hexagonal ordered Hf$_{0.5}$Zr$_{0.5}$N [P$\bar{6}$m2, hexagonal], (11$\bar{2}$0) surface, t$_{film}$ = 9.5 Å; GGA-PBE; surface energy σ 2.45 J/m2
fcc Cu, (110) surface, t$_{film}$ = 7.6 Å; AM05 (remark: doubtful); density of states within about 0.2 eV of the Fermi energy 0.409 states/eV per atom
hexagonal close-packed Ni, neutral O interstitial defect, 36-atom cell, chemical potentials of the pure elements; GGA-PBE (remark: doubtful); formation energy E$_{f}$ 0.42 eV
Au3Cu [Pm-3m], neutral Au vacancy, 32-atom cell; r2SCAN meta-GGA; density of states within about 0.4 eV of the Fermi energy 0.262 states/eV per atom
triclinic ordered Sb$_{2}$Se$_{0.5}$Te$_{2.5}$ [P$\bar{1}$, triclinic]; GGA-PBE; calculated max. energy gap near E$_{F}$ 0.252 eV; calculated highest occupied to lowest unoccupied eigenvalue gap 0.252 eV
monoclinic In$_{5}$Sb$_{4}$Bi [Cm, monoclinic], Cd-for-In substitution (site 1 of 5), 1 in every 15 substituted; TPSS; calculated highest occupied to lowest unoccupied eigenvalue gap 0.000 eV
TlF-I [P4/nmm], sheet, 4 layers; rev-vdW-DF2; calculated E$_{g}$ 3.00 eV
PbBr2 [P-3m1], sheet, 3 layers; rev-vdW-DF2; mean NN distance 3.058 Å; height difference Δz between the highest and lowest atoms 16.10 Å; mean interlayer d-spacing 6.353 Å
NaCl-type BaS, (110) surface, t$_{film}$ = 8.9 Å; PBE0@PBE; valence band maximum below the vacuum level 4.93 eV [measured: BaS (cubic, Fm-3m): ionisation energy 4.9 eV (298 K, photoelectric threshold)]
rhombohedral ordered CdS$_{0.5}$Se$_{0.5}$ [R$\bar{3}$m, rhombohedral]; GGA-PBE; unit-cell edge length a 3.963 Å; cell length c 19.45 Å
Ba1 F4 Sn1, two-dimensional crystal; GLLB-SC; calculated max. energy gap near E$_{F}$ 6.894 eV; calculated highest occupied to lowest unoccupied eigenvalue gap 6.894 eV
bcc Fe [Im$\bar{3}$m, cubic]; GGA-PBE; unit-cell edge length a 2.832 Å; density 8.168 g cm⁻³; mean NN distance 2.452 Å; shortest nearest-neighbor distance 2.452 Å [measured: a = 2.86 Å, density 7.87 g/cm³ (α, bcc, 298 K)]